Calculated properties

With r2SCAN meta-GGA, we obtain for cubic AuHf₄S₈ [F-43m] a formation enthalpy of -1.57 eV per atom.